compound & case & method & remark & C_Q(¹⁷O) [MHz] \\
\hline
non-crystalline Ga-Zn oxide of metal composition Ga:Zn = 1:1 & O atom (bonded to 2 Ga and 2 Zn; 3.94 Å from the defect) at interstitial H (charge -1; as a hydroxyl; nearest metals Zn at 2.2 Å, Zn at 2.5 Å, Ga at 2.7 Å, Ga at 2.8 Å and Ga at 3.0 Å) & HSE06 on r2SCAN geometries & such values missed their lab check; a learned potential made the glass; metals trap two of the electrons; the sign means little, as η is near 1 & -2.55 \\